α-quartz SiO2(0001) with 9.7 Q2 silanols (OH groups) per nm², etch step (*O)2SiF(OH) + HCl(g) → (*O)SiClF(OH) + *OH (HCl breaking the Si-O back bond), 1.44 nm^2 surface supercell by RPBE//r2SCAN+rVV10 (remark: r2SCAN+rVV10 missed its lab check on barriers; a higher saddle may lie on the way; the saddle covers only part of the step) => activation barrier (from the adsorbed state) 1.92 eV, transition-state energy (relative to the separated reactants) 1.95 eV, reverse barrier 0.75 eV, overall barrier (largest rise from any state to a later one) 1.95 eV
otherwise Cl-passivated Si(001)-2×1 surface, reaction GeH4(g) → GeH3* + H* (dissociative adsorption) at the two atoms of one dimer (bare Si and bare Si), periodic surface cell, 2.36 nm² by r2SCAN+rVV10 (remark: this method missed its lab check on barriers) => activation barrier (from the adsorbed state) 0.28 eV, transition-state energy (relative to the separated reactants) -0.32 eV, reverse barrier 2.23 eV
H-covered Si(001)-2×1, reaction SiH3CH3(g) + H* → SiH2CH3* + H2(g) (exchange with a surface group; the two bonds swap partners) at a surface Ge atom next to Si, 2.36 nm² cell by r2SCAN+rVV10 (remark: not checked against measurements) => activation barrier (from the adsorbed state) 2.06 eV, transition-state energy (relative to the separated reactants) 1.82 eV, overall barrier (largest rise from any state to a later one, desorption included) 2.06 eV